Calculated properties

formula & symmetry & theory & calculated band gap [eV] \\
\hline
Mg2Pd6BP & P-1 & r²SCAN & 0.00 \\